{"compound": "Co substituted on the Al site at the Al3Sc (L1₂) Σ11 (113)[1-10] symmetric tilt boundary", "system": "0.9 solute atoms per nm²", "method": "DFT (r2SCAN)", "remark": "the solute's site lies off the boundary plane", "smallest distance between an cobalt atom and any aluminum atom [Å]": 2.59, "smallest distance between an cobalt atom and any scandium atom [Å]": 2.85, "Co solute Bader net charge [e]": -1.06, "change in grain boundary normal expansion with respect to the clean boundary [Å]": -0.04}